DFT results

Q: What does PBEsol give for Ga4Al4P3As5 (No. 6) ([010] axis strained uniaxially by +0.8%)?
A: The maximum first-shell P–neighbour separation r_max is 2.396 Å and the average Poisson strain is -0.189 %.

Task: estimate the PBEsol result for InAuAl2P4 (Pmm2).
Answer: maximum first-shell P–neighbour separation r_max 2.555 Å

Task: estimate the rev-vdW-DF2 result for Ni2PAsSe6 (Cm) (-2.4% biaxial strain in the (001) plane).
Answer: maximum first-shell P–neighbour separation r_max 2.487 Å and out-of-plane strain normal to (001) 1.709 %

Q: What does PBE give for TaNbP2 (Imm2)?
A: The maximum first-shell P–neighbour separation r_max is 2.544 Å.

Q: What does PBEsol give for In4GaAlP6 (Cm) (+3% uniaxial strain along [100])?
A: The maximum first-shell P–neighbour separation r_max is 2.548 Å and the average Poisson strain is -0.976 %.

Q: What does PBE give for AlGa5P6 (Cm) (-1% biaxial strain in the (100) plane)?
A: The maximum first-shell P–neighbour separation r_max is 2.383 Å and the out-of-plane strain normal to (100) is 0.440 %.

Q: What does PBEsol give for α-cristobalite GaPO4 ([010] axis strained uniaxially by +1.6%)?
A: The maximum first-shell P–neighbour separation r_max is 1.543 Å and the average Poisson strain is -0.327 %.

Q: What does PBEsol give for CdAgPO4 (No. 63) (-1.5% (001) biaxial strain)?
A: The maximum first-shell P–neighbour separation r_max is 1.574 Å and the out-of-plane strain normal to (001) is 1.677 %.

Task: estimate the PBEsol result for gamma-P3N5 (Imm2).
Answer: maximum first-shell P–neighbour separation r_max 1.747 Å

Q: What does r²SCAN give for Al3NPSb (Cm) (+1.5% uniaxial strain along [100])?
A: The maximum first-shell P–neighbour separation r_max is 2.427 Å and the average Poisson strain is -0.473 %.

Q: What does r²SCAN give for TaNb3As2P2 (No. 25) (-2.4% (001) biaxial strain)?
A: The maximum first-shell P–neighbour separation r_max is 2.536 Å and the out-of-plane strain normal to (001) is 2.375 %.

Task: estimate the r²SCAN result for Ta2AsP (No. 44) (-1% (001) biaxial strain).
Answer: maximum first-shell P–neighbour separation r_max 2.542 Å and out-of-plane strain normal to (001) 0.965 %